We ran r²SCAN on NaO8Tl3W2 (P-3m1, no. 164) and found that its hole mass (in the ab plane) is 2.0 m_e and its hole mass (along c) is 0.61 m_e.
When Na3Li3In2F12 (Ia-3d) is calculated with r²SCAN, the shear modulus is 20.8 GPa, the Young's modulus is 53.8 GPa, the Poisson ratio is 0.30, the density is 3.64 g/cm³, the hydrostatic bulk modulus is 43.9 GPa and the universal anisotropy index is 0.07.
When C26H24N2O10S2Zn (P-1, no. 2) is calculated with r²SCAN+rVV10, the hole mass (at 19° from the normal to the ab plane) is 3.5 m_e and the hole mass (at 19° from b) is 7.6 m_e.
We ran r²SCAN on GeSe4Y5 (I4/m, no. 87) and found that its elastic constant (C16) is 23.1 GPa.